Relaxed structures from a DFT study of the aqueous cleavage of the Sn-O bond of Sn(CH3)(OH)2-OSn(OH)2CH3 (a cluster model of a tin-oxo resist) by two HF; 3 further explicit waters, its parts already together

They can include metastable forms and fragments. Learned potentials proposed many of the starting structures.

An intermediate (2 C, 2 F, 18 H, 8 O and 2 Sn atoms, singlet), relaxed in B3LYP-D4 in a continuum of water:
32
pbc="F F F"
C 1.02 -2.834 -2.491
Sn 0.295 -1.745 -0.8
O 0.076 -3.282 0.539
O -1.736 -1.45 -1.126
O 0.067 -0.415 0.856
Sn -0.931 1.38 1.414
C -2.136 3.02 2.075
O 2.468 -1.407 -0.087
O 0.592 0.204 -1.901
F 0.92 1.945 2.142
F -1.197 0.247 3.114
O -2.659 0.274 0.496
O 3.013 1.035 0.778
O -0.321 2.048 -0.467
H 0.179 -3.001 -3.179
H 1.42 -3.795 -2.141
H 1.805 -2.248 -2.986
H -0.515 -3.059 1.274
H -1.003 2.587 -0.894
H -1.607 3.536 2.887
H -2.297 3.704 1.23
H -3.096 2.626 2.436
H 3.14 -1.629 -0.752
H 0.227 1.011 -1.356
H 1.526 0.389 -2.087
H -1.936 -1.272 -2.058
H -2.345 -0.412 -0.211
H 2.673 -0.471 0.222
H -3.317 0.848 0.072
H 3.137 1.648 0.038
H 2.24 1.394 1.281
H 0.297 -0.875 1.68

An intermediate (2 C, 2 F, 18 H, 8 O and 2 Sn atoms, singlet), relaxed in B3LYP-D4 in a continuum of water:
32
pbc="F F F"
C 2.83 -0.924 -2.284
Sn 1.102 -0.174 -1.314
O 0.403 -2.252 -0.754
O -0.699 0.17 -2.165
O 0.96 0.374 0.578
Sn -0.684 0.753 1.631
C -0.833 2.438 2.913
O -2.228 -0.509 1.265
O 1.557 1.959 -1.779
F 0.026 3.617 -0.845
F -0.039 -0.632 3.055
O -1.547 1.809 -0.161
O 0.863 -2.816 1.811
O -2.228 -1.934 -0.996
H 3.441 -1.43 -1.525
H 3.371 -0.083 -2.734
H 2.494 -1.638 -3.048
H -0.589 -2.316 -0.836
H 0.61 -2.473 0.203
H -0.914 3.339 2.291
H -1.73 2.31 3.534
H 0.068 2.472 3.54
H -2.325 -1.415 -0.149
H 1.689 2.152 -2.721
H 0.908 2.689 -1.398
H -1.3 -0.595 -2.073
H -0.96 2.615 -0.396
H -1.442 1.224 -0.959
H 1.807 -2.914 2.007
H -2.91 -2.621 -0.985
H -2.273 -1.173 1.972
H 0.573 -2.021 2.321

An intermediate (2 C, 2 F, 18 H, 8 O and 2 Sn atoms, singlet), relaxed in B3LYP-D4 in a continuum of water:
32
pbc="F F F"
C 3.582 -1.147 -1.23
Sn 1.707 -1.037 -0.217
O 2.057 -2.323 1.331
O 2.145 0.737 1.041
O -0.234 -0.736 0.527
Sn -1.621 0.84 0.989
C -3.229 2.173 1.466
O 0.005 1.602 2.064
O -0.996 1.685 -0.834
F -2.042 -0.536 2.464
F -1.695 -2.028 -1.901
O 0.946 0.412 -1.747
O 0.626 -2.546 -1.408
O -2.871 -0.51 -0.321
H 3.404 -1.527 -2.245
H 4.239 -1.828 -0.672
H 4.016 -0.139 -1.27
H 1.38 -2.293 2.023
H 1.294 1.162 1.472
H -3.398 2.154 2.552
H -2.949 3.184 1.142
H -4.135 1.845 0.936
H -0.052 2.562 2.184
H -0.786 2.624 -0.719
H 1.633 1.019 -2.067
H 2.621 1.449 0.583
H -0.567 -1.541 0.955
H 0.147 1.001 -1.405
H -0.381 -2.316 -1.634
H 1.066 -2.782 -2.241
H -2.371 -1.124 -0.98
H -3.544 -0.036 -0.836

The products' complex (2 C, 2 F, 18 H, 8 O and 2 Sn atoms, singlet), relaxed in B3LYP-D4 in a continuum of water:
32
pbc="F F F"
C -4.084 1.137 -1.515
Sn -2.398 0.563 -0.355
O -1.875 -1.354 -0.164
O -2.967 0.547 1.636
O -0.996 1.985 0.092
Sn 2.216 -0.472 0.102
C 3.148 -1.567 1.671
O 0.889 0.721 1.336
O 1.44 0.323 -1.601
F 0.746 -1.902 -0.222
F 3.521 1.118 0.041
O -0.839 -0.372 3.006
O -1.074 0.382 -2.323
O 3.549 -1.624 -1.451
H -4.452 0.25 -2.049
H -3.763 1.908 -2.228
H -4.855 1.528 -0.838
H -0.904 -1.505 -0.227
H -3.264 1.417 1.944
H 3.275 -2.607 1.342
H 4.121 -1.109 1.895
H 2.489 -1.52 2.549
H 0.323 0.222 2.004
H -0.096 0.359 -2.067
H -0.626 2.38 -0.713
H 1.888 1.161 -1.799
H -1.667 -0.046 2.548
H -0.886 -1.339 2.949
H -1.173 1.14 -2.922
H 0.213 1.278 0.819
H 4.451 -1.832 -1.154
H 3.648 -1.17 -2.305
